First-principles data

Q: What does LAK on r2SCAN geometries give for an In atom (neighbours O at 2.09, 2.09, 2.15, 2.15 and 2.25 Å; nearest metal Ga at 2.88 Å; 4.61 Å from the defect) at an O vacancy holding one H (charge 0; as H on metal; the missing O was bonded to 2 In and 2 Zn; nearest metals Zn at 1.8 Å, Zn at 2.0 Å, Ga at 3.3 Å, In at 3.3 Å and In at 3.4 Å) in low-density amorphous InGaZnO4 (5.24 g/cm³) (remark: not checked against measurements; a learned potential made the glass; it may ionize in a larger cell; the isotropic part lacks core polarization; this form is never the stable one in HSE06)?
A: The A_iso(¹¹⁵In) is 78.0 MHz, the principal hyperfine parameter Aii of ¹¹⁵In (smallest in magnitude) is 73.0 MHz, the principal ¹¹⁵In hyperfine coupling constant of intermediate magnitude is 76.0 MHz and the ¹¹⁵In HFCC (largest-magnitude principal component) is 85.0 MHz.